When a Ge atom (in C3H9GeO3; bonded to 3 O, and to Cu of the surface) of reacted Ge(OMe)4 (split into C3H9GeO3 (on Cu) and CH3O (on Cu)) on pristine copper (111) substrate (adsorption density 1.14 nm⁻²) is calculated with r2SCAN ΔSCF on r2SCAN+rVV10 geometries (remark: not checked against measurements; a 3p hole stands in for the 3d one; other products may be lower), the core-level Ge 3d5/2 binding-energy shift (relative to Ge bonded to 4 O in gaseous Ge(OMe)4, after adding the adsorbate-free surface's work function) is -2.32 eV, the initial-state part of the Ge 3d5/2 shift (relative to Ge bonded to 4 O in gaseous Ge(OMe)4, after adding the adsorbate-free surface's work function) is 0.33 eV and the final-state (screening) part of the Ge 3d5/2 shift (relative to Ge bonded to 4 O in gaseous Ge(OMe)4, after adding the adsorbate-free surface's work function) is -2.65 eV.